Computed values

amorphous Ga2O3, Ga atom (bonded to 4 O at 1.85 to 1.90 Å) (the lower in coupling of 2 such), defect-free, quenched sample 2; LAK on r2SCAN geometries (remark: such values missed their lab check; a learned potential made the glass); ⁷¹Ga C_Q 15.5 MHz
amorphous In-Ga-Zn oxide (In:Ga:Zn = 3:1:1), Ga atom (bonded to 5 O; 2.96 Å from the defect) at interstitial H (charge -1; as a hydroxyl; nearest metals Zn at 2.3 Å, Zn at 2.5 Å, In at 2.5 Å, In at 2.8 Å and Ga at 3.0 Å); LAK on r2SCAN geometries (remark: such values missed their lab check; a learned potential made the glass; metals trap two of the electrons, and in HSE06 such forms are almost never as stable as charge +1; includes a lasting rearrangement of the glass); ⁷¹Ga C_Q -16.0 MHz
amorphous InGaZnO4 of low density (5.24 g/cm³), Ga atom (bonded to 5 O at 1.88 to 1.96 Å), defect-free, quenched sample 2; DFT-r2SCAN (remark: such values missed their lab check; a learned potential made the glass); ⁷¹Ga C_Q 13.7 MHz; η (EFG) 0.39
amorphous In-Ga-Zn oxide (In:Ga:Zn = 2:1:1), Ga atom (bonded to 4 O; 3.05 Å from the defect) at interstitial H (charge -1; as a hydroxyl; nearest metals Ga at 2.5 Å, Ga at 2.6 Å, In at 2.8 Å, Ga at 3.1 Å and Ga at 3.1 Å); HSE06 on r2SCAN geometries (remark: such values missed their lab check; a learned potential made the glass; it may ionize in a larger cell; metals trap two of the electrons, and in HSE06 such forms are almost never as stable as charge +1; includes a lasting rearrangement of the glass; the sign means little, as η is near 1); ⁷¹Ga C_Q -11.1 MHz
amorphous multicomponent oxide with In, Ga and Zn cations in a mole ratio of 1:3:6, Ga atom (bonded to 4 O; 3.86 Å from the defect) at an O vacancy holding one H (charge +1; as H on metal; the missing O was bonded to 1 Ga and 3 Zn; nearest metals Ga at 1.7 Å, Zn at 2.1 Å, Zn at 2.4 Å, Zn at 2.8 Å and Zn at 3.3 Å); DFT-r2SCAN (remark: such values missed their lab check; a learned potential made the glass); ⁷¹Ga C_Q 15.8 MHz; η (EFG) 0.28
amorphous multicomponent oxide with In, Ga and Zn cations in a mole ratio of 2:1:2, Ga atom (bonded to 4 O at 1.80 to 1.86 Å), defect-free, quenched sample 1; LAK on r2SCAN geometries (remark: such values missed their lab check; a learned potential made the glass); ⁷¹Ga C_Q 17.7 MHz
amorphous multicomponent oxide with In, Ga and Zn cations in a mole ratio of 1:4:1, Ga atom (with a share of the trapped electrons; neighbours O at 1.89, 1.90 and 1.93 Å; nearest metal In at 2.61 Å; 1.55 Å from the defect) at an O vacancy (charge 0; the missing O was bonded to 1 In and 2 Ga; nearest metals In at 1.1 Å, Ga at 1.5 Å, Ga at 3.2 Å, Ga at 3.3 Å and Ga at 3.4 Å); HSE06 on r2SCAN geometries (remark: such values missed their lab check; a learned potential made the glass; includes a lasting rearrangement of the glass); ⁷¹Ga C_Q -12.1 MHz; η (EFG) 0.31
amorphous In-Ga-Zn oxide (In:Ga:Zn = 1:2:1), Ga atom (bonded to 5 O at 1.85 to 2.08 Å), defect-free, quenched sample 1; DFT-r2SCAN (remark: such values missed their lab check; a learned potential made the glass); ⁷¹Ga C_Q -22.5 MHz; η (EFG) 0.51
amorphous In-Ga-Zn oxide (In:Ga:Zn = 3:1:2), Ga atom (bonded to 4 O; 3.76 Å from the defect) at an O vacancy holding one H (charge +1; as H on metal; the missing O was bonded to 4 In; nearest metals In at 2.0 Å, In at 2.3 Å, In at 2.4 Å, In at 2.4 Å and In at 3.4 Å); LAK on r2SCAN geometries (remark: such values missed their lab check; a learned potential made the glass; the structure isn't a minimum in HSE06; includes a lasting rearrangement of the glass); ⁷¹Ga C_Q -17.4 MHz
amorphous multicomponent oxide with In, Ga and Zn cations in a mole ratio of 1:1:4, Ga atom (bonded to 4 O; 3.26 Å from the defect) at interstitial H (charge -1; as H on metal; nearest metals In at 1.8 Å, Ga at 2.4 Å, Zn at 2.6 Å, Zn at 2.7 Å and Ga at 3.3 Å); HSE06 on r2SCAN geometries (remark: such values missed their lab check; a learned potential made the glass; usually not the lowest form at this charge); ⁷¹Ga C_Q 14.2 MHz
amorphous Ga-Zn oxide (Ga:Zn = 5:1), Ga atom (bonded to 5 O; 3.53 Å from the defect) at an O vacancy holding one H (charge -1; as H on metal; the missing O was bonded to 3 Ga; nearest metals Ga at 1.3 Å, Ga at 2.0 Å, Ga at 2.4 Å, Ga at 3.0 Å and Ga at 3.5 Å); DFT-r2SCAN (remark: such values missed their lab check; a learned potential made the glass; metals trap two of the electrons, and in HSE06 such forms are almost never as stable as charge +1); ⁷¹Ga C_Q 11.8 MHz; η (EFG) 0.81
amorphous oxide of In and Ga in the atomic ratio 1:2, Ga atom (bonded to 4 O and 1 H; to 5 O without the defect; 1.80 Å from the defect) at an O vacancy holding one H (charge -1; as H on metal; the missing O was bonded to 4 Ga; nearest metals Ga at 1.7 Å, Ga at 2.0 Å, Ga at 2.2 Å, Ga at 2.2 Å and Ga at 3.3 Å); HSE06 on r2SCAN geometries (remark: such values missed their lab check; a learned potential made the glass; it may ionize in a larger cell; metals trap two of the electrons, and in HSE06 such forms are almost never as stable as charge +1); ⁷¹Ga C_Q 15.3 MHz
amorphous multicomponent oxide with In, Ga and Zn cations in a mole ratio of 4:2:3, Ga atom (bonded to 4 O; 2.56 Å from the defect) at an O vacancy (charge +2; the missing O was bonded to 1 In, 1 Ga and 2 Zn; nearest metals Zn at 2.1 Å, In at 2.5 Å, Ga at 2.6 Å, Zn at 2.7 Å and Zn at 3.5 Å); LAK on r2SCAN geometries (remark: such values missed their lab check; a learned potential made the glass; includes a lasting rearrangement of the glass); ⁷¹Ga C_Q 26.3 MHz
amorphous oxide of In and Ga in the atomic ratio 3:1, Ga atom (bonded to 5 O; 2.75 Å from the defect) at an O vacancy (charge +2; the missing O was bonded to 1 In and 2 Ga; nearest metals Ga at 2.1 Å, In at 2.3 Å, Ga at 2.8 Å, In at 3.4 Å and Ga at 3.4 Å); DFT-r2SCAN (remark: such values missed their lab check; a learned potential made the glass; includes a lasting rearrangement of the glass); ⁷¹Ga C_Q 31.4 MHz; η (EFG) 0.41
amorphous oxide of In and Ga in the atomic ratio 1:5, Ga atom (bonded to 6 O; 3.66 Å from the defect) at an O vacancy holding one H (charge -1; as H on metal; the missing O was bonded to 1 In and 3 Ga; nearest metals Ga at 1.5 Å, Ga at 2.1 Å, Ga at 2.1 Å, In at 2.3 Å and In at 3.5 Å); DFT-r2SCAN (remark: such values missed their lab check; a learned potential made the glass; metals trap two of the electrons, and in HSE06 such forms are almost never as stable as charge +1); ⁷¹Ga C_Q -16.3 MHz; η (EFG) 0.70
amorphous multicomponent oxide with In, Ga and Zn cations in a mole ratio of 1:3:2, Ga atom (bonded to 4 O; 3.69 Å from the defect) at interstitial H (charge -1; as H on metal; nearest metals Zn at 1.6 Å, In at 2.1 Å, Ga at 2.4 Å, Ga at 3.1 Å and Ga at 3.2 Å); DFT-r2SCAN (remark: such values missed their lab check; a learned potential made the glass; usually not the lowest form at this charge; includes a lasting rearrangement of the glass); ⁷¹Ga C_Q -15.3 MHz; η (EFG) 0.70
amorphous oxide of In and Ga in the atomic ratio 1:1, Ga atom (bonded to 4 O at 1.85 to 1.88 Å), defect-free, quenched sample 3; DFT-r2SCAN (remark: such values missed their lab check; a learned potential made the glass); ⁷¹Ga C_Q 11.3 MHz; η (EFG) 0.84
amorphous multicomponent oxide with In, Ga and Zn cations in a mole ratio of 2:2:1, Ga atom (bonded to 4 O; 3.03 Å from the defect) at interstitial H (charge -1; as a hydroxyl; nearest metals In at 2.6 Å, In at 2.8 Å, In at 2.9 Å, Ga at 3.0 Å and In at 3.1 Å); DFT-r2SCAN (remark: such values missed their lab check; a learned potential made the glass; the structure isn't a minimum in HSE06; metals trap two of the electrons, and in HSE06 such forms are almost never as stable as charge +1; includes a lasting rearrangement of the glass); ⁷¹Ga C_Q 12.1 MHz; η (EFG) 0.47
amorphous multicomponent oxide with In, Ga and Zn cations in a mole ratio of 3:2:1, Ga atom (bonded to 4 O; 2.76 Å from the defect) at an O vacancy (charge +2; the missing O was bonded to 3 In and 1 Ga; nearest metals In at 2.1 Å, In at 2.5 Å, In at 2.5 Å, Ga at 2.8 Å and Ga at 3.7 Å); HSE06 on r2SCAN geometries (remark: such values missed their lab check; a learned potential made the glass); ⁷¹Ga C_Q -27.3 MHz
amorphous oxide of Ga and Zn in the atomic ratio 2:1, Ga atom (bonded to 4 O; 3.06 Å from the defect) (the lower in coupling of 2 such) at interstitial H (charge +1; as a hydroxyl; nearest metals Zn at 2.3 Å, Ga at 2.4 Å, Zn at 2.6 Å, Zn at 2.8 Å and Ga at 3.1 Å); HSE06 on r2SCAN geometries (remark: such values missed their lab check; a learned potential made the glass); ⁷¹Ga C_Q 8.4 MHz
amorphous oxide of Ga and Zn in the atomic ratio 1:1, Ga atom (bonded to 4 O; 3.88 Å from the defect) at interstitial H (charge +1; as a hydroxyl; nearest metals Ga at 2.3 Å, Zn at 2.3 Å, Ga at 2.4 Å, Ga at 2.6 Å and Zn at 2.8 Å); HSE06 on r2SCAN geometries (remark: such values missed their lab check; a learned potential made the glass; the sign means little, as η is near 1); ⁷¹Ga C_Q 7.9 MHz